Calculated properties

[r2SCAN+rVV10] Mo(110) with a terrace F coverage of 3.6 nm⁻², etch step *MoO + *F → MoOF(g) (the Mo is an adatom, and takes F from the terrace), 1.12 nm^2 surface supercell (remark: not checked against measurements; the open-shell product is less sure): ΔE_rxn including desorption of the products = 5.22 eV, desorption energy of the gaseous reaction product = 5.43 eV, desorption energy of the gaseous product from its lowest adsorbed form found = 5.77 eV
[r2SCAN+rVV10] H-terminated Si(100)-(2×1) (one H per dimer atom), band of the Si-H stretch of SiH bonded to three Si (3 modes per cell) at the reacting site after the step Si-H* + SiCl4 → Si-SiCl3* + HCl, supercell cross-section 1.2 nm² (remark: the product may have lower forms): mean bond length ⟨r⟩ of the stretching bonds = 1.488 Å, bond-projected interatomic force constant in Cartesian coordinates = 16.4 eV/Å²
[HSE06 on r2SCAN geometries] amorphous InGaZnO4 (cooled at 3 K/ps), In atom (neighbours O at 2.03, 2.10, 2.13, 2.15 and 2.22 Å; nearest metal Ga at 3.09 Å; 2.47 Å from the defect) at an O vacancy (charge +1; the missing O was bonded to 1 In and 2 Ga; nearest metals Ga at 1.8 Å, Ga at 2.0 Å, In at 2.5 Å, In at 3.2 Å and Ga at 3.7 Å) (remark: not checked against measurements; a learned potential made the glass; this method's Ga and In couplings were 30 to 70% too small in two measured radicals; the isotropic part lacks core polarization; this form is never the stable one in HSE06): isotropic ¹¹⁵In HFCC = -21.6 MHz, smallest-magnitude principal value of the ¹¹⁵In hyperfine tensor = -13.3 MHz, ¹¹⁵In hyperfine coupling tensor principal component (intermediate in magnitude) = -25.6 MHz, principal value of A(¹¹⁵In) with the largest magnitude = -25.9 MHz
[ωB97X-D3(BJ)] gaseous NFCl2, name: dichlorofluoroamine: harmonic frequency 1 of 6 (lowest to highest) = 295 cm^-1, harmonic frequency 2 of 6 (lowest to highest) = 370 cm^-1, harmonic frequency 3 of 6 (lowest to highest) = 459 cm^-1, harmonic frequency 4 of 6 (lowest to highest) = 657 cm^-1, harmonic frequency 5 of 6 (lowest to highest) = 784 cm^-1, harmonic frequency 6 of 6 (lowest to highest) = 931 cm^-1
[PBEsol on r2SCAN geometries] Ta2N in P-31m, dissolved Si, rich limits set by the pure elements or spontaneous vacancies, ignoring other compounds (remark: the same calculation in r2SCAN missed its lab check): equilibrium activation energy Q for diffusion via Ta vacancies in the Ta-rich limit, measured from its lowest-energy site = 5.96 eV, Q (V_Ta mechanism, equilibrium, N-rich, from the most stable site) = 3.72 eV
[GGA-PBEsol] t-Hf0.5Zr0.5O2:Al (P42/nmc) with 6.25% Al on the cation sublattice and 1.56% charge-compensating V_O on the O sublattice, polar-phase (111) in-plane lattice, ε_∥ = +1%, this phase in its lowest-energy epitaxial orientation, single quasirandom Hf15Zr15Al2O63 supercell (remark: not checked against measurements; the tetragonal cell is distorted, and is tetragonal only on average): smallest pseudocubic lattice constant = 5.051 Å, intermediate pseudocubic lattice parameter = 5.051 Å, longest edge of the pseudocubic cell = 5.191 Å
[ωB97M-V//ωB97X-D3(BJ)] gas-phase dissociation CF3CF2CHF2⁻ (much stretched) → C2F5 + CHF2⁻, parent molecule: 1,1,1,2,2,3,3-heptafluoropropane (remark: not checked against measurements; the ion is at best metastable): ΔE_diss(0 K) = 2.99 eV
[r2SCAN+rVV10] clean (111) surface of platinum, inhibitor layer of butylphosphonic acid (bound by BuPO3H2 → PC4H10O3* + ½ H2), surface cell area 1.67 nm², 0.6 molecules nm⁻²: average length of the C–Pt bonds anchoring the molecules to the surface = 2.08 Å, average length of the O–Pt bonds anchoring the molecules to the surface = 2.15 Å, mean net Bader charge of the largest adsorbed fragment per molecule = 0.11 e, dipole moment change per cell with respect to the uninhibited surface (positive end outward = positive) = 0.81 e Å
[transition-state theory on optB88-vdW//r2SCAN+rVV10] clean (110) surface of tungsten, tetrakis(dimethylamido)zirconium adsorbed on a full inhibitor layer of aniline (bound by aniline → C6H6N* + ½ H2; 2.0 per nm²), less one molecule per cell,, simulation cell cross-section 1.48 nm² (remark: not checked against measurements; with estimated vibrations): Arrhenius E_des for intact molecular desorption at 250 °C = 2.43 eV, log10 of the molecular desorption rate constant in s⁻¹ at 150 °C = -4.9, log10 of the molecular desorption rate constant in s⁻¹ at 250 °C = 0.7, log10 of the molecular desorption rate constant in s⁻¹ at 350 °C = 4.4
[PBEsol (partly with r2SCAN force constants) + T-matrix and Boltzmann transport] zinc-blende GeSi in No. 216, vanadium-on-Si substitution, modeled as ordered, net defect charge -1 e, N↑ − N↓ = 2, scattering by free carriers omitted (remark: the same calculation in r2SCAN missed its lab check on dopants that give free carriers; leaves out scattering by the defect's spin or reorientation; from a small supercell, whose images affect the defect strongly; the real, disordered material conducts heat much less well): lattice heat conductivity for 1 × 10¹⁷ defects per cubic centimetre at 300 K = 108 W/m-K, κ_L at 300 K with 1 × 10¹⁸ defects/cm³ = 104 W/m-K, lattice thermal conductivity at 300 K for a defect concentration of 1 × 10¹⁹ cm⁻³ = 82.2 W/m-K, phonon thermal conductivity at 300 K and a defect density of 1 × 10²⁰ cm⁻³ = 43.5 W/m-K, κ_ph (T = 300 K, n_def = 1 × 10²¹ cm⁻³) = 16.9 W/m-K
[one-shot HSE06 on r2SCAN+rVV10 orbitals and geometries] unsupported (100) nanosheet comprising 6 cationic layers of antipolar Pbca-ZrO2, -3% biaxially strained bare slab, indexed to a 10.1 × 5.3 × 5.1 Å cell (remark: this method missed its lab check; the k-mesh can miss a band edge): ionisation potential from the bulk valence band maximum averaged over the two faces = 8.75 eV
[HISS] beta-Si3N4, Os-on-Si substitution, N↑ − N↓ equivalent to 2 μB at q = -4 and 1 μB at q = -5, higher-lying local minimum at q = -4 (remark: one charge is never the lowest (negative U); an unsure charge correction; such values missed their lab check): free-to-bound emission linewidth at 0 K (electron capture in charge state -4) = 0.53 eV, free-to-bound emission linewidth at 0 K (hole capture in charge state -5) = 0.51 eV
[r2SCAN+rVV10] amorphous SiO2 with 4.1 Si-CH3 groups/nm², C atom (in C5H8O2; bonded to O and 3 C; C-O 1.42 Å, C-C 1.49 to 1.52 Å) of reacted acetylacetone (enol) (turned into C6H11O2 (with CH3 from the slab, on Si)), adsorbed at an areal density of 0.69/nm² (remark: one small patch, and a learned potential made the glass; other products may be lower): vertical distance above the highest heavy atom of the adsorbate-free surface = 0.9 Å
[ωB97M(2)//PBE0-D3(BJ)] gas-phase reaction TaF2Cl3 → TaF2Cl2 + Cl: bond dissociation enthalpy at 298 K = 391.2 kJ mol⁻¹
[HSE06 on r2SCAN geometries] In-Ga-Zn oxide (amorphous, 1:1:4 metal atomic ratio), Zn atom (bonded to 4 O at 1.93 to 2.00 Å), quenched, defect-free, sample ID 3 (remark: such values missed their lab check; a learned potential made the glass): C_Q (e²qQ/h) of ⁶⁷Zn = 9.5 MHz
[HSE06 ΔSCF on r2SCAN geometries] zinc-blende GaAs, Ti-on-Ga substitution, charge +1, atom: Ga with 4 As at 2.45 to 2.49 Å, 4.0 Å from the defect (remark: such values missed their lab check, which had only other elements; one k-point can split like atoms by about 0.3 eV): Ga 2p core-level binding energy shift from the defect-free crystal = 0.26 eV